Task: estimate the DFT-LDA result for cadmium nitride (CdN6) [C2, no. 5] (+2.4% uniaxial deformation along [100]).
Answer: energy relative to the unstrained cell 0.841 meV/atom and uniaxial stress, positive in tension 0.830 GPa

Task: estimate the PET-OMAD-S (machine-learned potential) result for Hf2WAl3 intermetallic [R-3m, no. 166] (-1.5% uniaxial deformation along [0001]).
Answer: energy relative to the unstrained cell 2.443 meV/atom and uniaxial stress, positive in tension -3.146 GPa

Task: estimate the DFT (PBEsol) result for wurtzite cadmium selenide (+1% equibiaxial strain in (10-10)).
Answer: energy relative to the unstrained cell 0.981 meV/atom and mean in-plane stress, positive in tension 0.694 GPa

Task: estimate the PET-OMat-S (machine-learned potential) result for indium gallium phosphide (InGa2P3) [I-4m2, no. 119] (+3% equibiaxial strain in (001), other strain components zero).
Answer: energy relative to the unstrained cell 18.30 meV/atom and mean in-plane stress, positive in tension 4.051 GPa

Task: estimate the DFT (PBEsol) result for scandium aluminum nitride (ScAl5N6) [P3m1, no. 156] (+3% equibiaxial strain in (0001), other strain components zero).
Answer: energy relative to the unstrained cell 26.47 meV/atom and mean in-plane stress, positive in tension 12.18 GPa

Q: What does PET-OMat-S (machine-learned potential) give for AlB5P5As [Pm, no. 6] (-1% uniaxial deformation along [010])?
A: The energy relative to the unstrained cell is 0.965 meV/atom and the uniaxial stress, positive in tension is -2.265 GPa.

Q: What does PET-OMat-S (machine-learned potential) give for Sc6As2PSe3 [C2/m, no. 12] (-1.2% uniaxial deformation along [100])?
A: The energy relative to the unstrained cell is 1.199 meV/atom and the uniaxial stress, positive in tension is -1.601 GPa.

Q: What does Stillinger-Weber (force field) give for HgZnTe2 [P-4m2] (-1.5% biaxial strain in the (001) plane)?
A: The energy relative to the unstrained cell is 2.713 meV/atom and the mean in-plane stress, positive in tension is -0.922 GPa.